When Si substituting for Al at the Σ3 (112)[1-10] symmetric tilt grain boundary in L12 Al3Sc (substituting on the most compressed Al site, one solute atom per 1.64 nm²) is calculated with r2SCAN meta-GGA (remark: not checked against measurements), the E_seg relative to a substitutional site in bulk Al3Sc (negative if bound) is -0.24 eV.